Calculated properties

At the hybrid DFT (HSE06) level, CoPd2 [Cmcm] (spins up-down-up-down) shows a calculated band gap of 0.00 eV.
According to DFT (r2SCAN), rhombohedral magnesium aluminum sulfide Mg3Al2S6 [R3] has an energy of formation of -1.46 eV per atom.